Calculated properties

Within WC, Pt2CuGa in Pmmm is found to have a DOS within ~0.2 eV of EF of 0.254 states/eV per atom and an average electron speed at the Fermi level of 8.609 10⁵ m/s.
Within HSE, trigonal intermetallic CaScCu₂Ga₂ in No. 164 is found to have a DOS within ~0.2 eV of EF of 0.354 states/eV per atom, a G_VRH of 44.36 GPa, a VRH Young's modulus of 108.5 GPa, an elastic constant C11 of 171.1 GPa, an elastic constant C12 of 48.95 GPa and an elastic constant C13 of 19.33 GPa.
rhombohedral PbGeSi₃ in No. 160 was studied in mBEEF, where its DOS within ~0.2 eV of EF equals 0.114 states/eV per atom.
tetragonal intermetallic CoNi₂Ga in No. 123 (-2% uniaxial strain along [001]) was studied in OFR2, where its DOS within ~0.2 eV of EF equals 0.801 states/eV per atom, its average electron speed at the Fermi level equals 2.236 10⁵ m/s, its spin polarization near EF equals -73.05 %, its largest single-site spin moment (m_max) equals 1.561 μ_B, its strain energy per atom equals 1.380 meV atom⁻¹ and its uniaxial stress (tension positive) equals -2.203 GPa.
Ti2NbAu in P4/mmm (on the lattice of Zr2NbAu) was studied in HSE, where its DOS within ~0.2 eV of EF equals 0.884 states/eV per atom and its average electron speed at the Fermi level equals 3.990 10⁵ m/s.
tetragonal intermetallic PdNi₂Al in No. 123 was studied in revTPSS, where its DOS within ~0.2 eV of EF equals 0.734 states/eV per atom, its average electron speed at the Fermi level equals 2.900 10⁵ m/s, its spin polarization near EF equals -56.51 % and its largest single-site spin moment (m_max) equals 0.356 μ_B.
Within optB86b-vdW, monoclinic titanium molybdenum silicide (TiMoSi₂) in No. 12 is found to have a DOS within ~0.2 eV of EF of 0.665 states/eV per atom and an average electron speed at the Fermi level of 4.524 10⁵ m/s.
CaInSe2 in P4/mmm was studied in DFT-LDA, where its DOS within ~0.2 eV of EF equals 0.272 states/eV per atom, its average electron speed at the Fermi level equals 7.695 10⁵ m/s, its G_VRH equals 24.16 GPa, its VRH Young's modulus equals 63.98 GPa, its elastic constant C11 equals 97.45 GPa and its elastic constant C12 equals 49.65 GPa.